First-principles data

An O atom (neighbours Ga at 1.80 Å (which has 4 O), Ga at 1.92 Å (6 O), Zn at 1.95 Å (4 O)) in amorphous Ga-Zn oxide (Ga:Zn = 5:1) (defect-free, quenched sample 7, 1 eV broadening, energy scale calibrated to ZnO's measured peak) was studied in r2SCAN with a full core hole (remark: such values missed their lab check; a learned potential made the glass), where its E_onset (O K-edge, σ = 0.25 Mb) equals 532.58 eV, its intensity-weighted mean energy of the O K-edge absorption (528–548 eV) equals 539.03 eV, its position of the 1st of 3 absorption peaks at the O K edge equals 535.5 eV, its absorption peak position E_peak at the O K edge (peak 2 of 3) equals 538.4 eV and its O K-edge photoabsorption peak location (no. 3 of 3) equals 545.2 eV.